Simulation summary

Formula; Symmetry; Method; Remark; Calculated minimum direct energy gap [eV]
LiVF4; P21/c; DFT-HSE06; -; 3.58
monoclinic Rb3LaTb2Se6; C2/m, No. 12; DFT-HSE06; 4f levels left out; 3.20